{"compound": "BiInIrO6", "space_group": "P-31c", "method": "r²SCAN", "net magnetization [μB/atom]": 0.00}
{"compound": "Sr3GaTi2O9", "space_group": "P-3m1, No. 164", "method": "r²SCAN", "net magnetization [μB/atom]": 0.06}
{"compound": "HfTi4S8", "space_group": "R-3m", "method": "r²SCAN", "net magnetization [μB/atom]": 0.07}
{"compound": "Mg2MnO4", "space_group": "Cmmm, No. 65", "method": "r2SCAN+U", "net magnetization [μB/atom]": 0.00}
{"compound": "Ba3YTi2O8", "space_group": "P-1", "method": "r2SCAN+U", "net magnetization [μB/atom]": 0.00}
{"compound": "CaLa8Rh4", "space_group": "C2/m", "method": "r²SCAN", "net magnetization [μB/atom]": 0.00}
{"compound": "Zr5Au4In", "space_group": "P4/mmm, No. 123", "method": "r²SCAN", "net magnetization [μB/atom]": 0.00}
{"compound": "Rb2U2TiS6", "space_group": "C2/m, No. 12", "method": "r2SCAN+rVV10", "net magnetization [μB/atom]": 0.55}
{"compound": "Ca3Co2Sn7", "space_group": "Cmmm, No. 65", "method": "r²SCAN", "net magnetization [μB/atom]": 0.00}
{"compound": "Li3U3VSe8", "space_group": "R-3m, No. 166", "method": "r²SCAN", "net magnetization [μB/atom]": 0.67}
{"compound": "Mn9TiO20", "space_group": "C2/m, No. 12", "method": "r2SCAN+U", "net magnetization [μB/atom]": 0.90}
{"compound": "K4CeU3S8", "space_group": "R-3m, No. 166", "method": "r2SCAN+rVV10", "net magnetization [μB/atom]": 0.62}